DFT results

Cu2ZnHfS4 (I-42m) / SevenNet-0 (machine-learned potential) / modulus of rigidity (Hill average) 18.14 GPa / E_VRH 50.01 GPa / elastic constant C11 84.03 GPa / elastic constant C12 66.03 GPa / elastic constant C13 59.31 GPa / elastic constant C33 82.12 GPa
Sr3Zn3BiAs2H3 (No. 146) / PET-OMAD-S (machine-learned potential) / modulus of rigidity (Hill average) 31.34 GPa / E_VRH 77.22 GPa / highest Γ-point phonon frequency of the simulation cell 1212 cm^-1 / E_mix (ref. SrZnBiH and SrZnAsH, both P3m1) 9.984 meV atom⁻¹ / Voigt-Reuss-Hill Poisson ratio ν_VRH 0.232 / longitudinal wave velocity of the polycrystalline aggregate 3.901 km s⁻¹